## AsTe2 (R-3m), on the lattice of AsSe2
rVV10 results
theoretical band gap: 0.00 eV

## fluorite-type germanium dioxide
optPBE-vdW results
theoretical band gap: 0.00 eV
observed: GeO2 (rutile, P42/mnm): band gap = 4.68 eV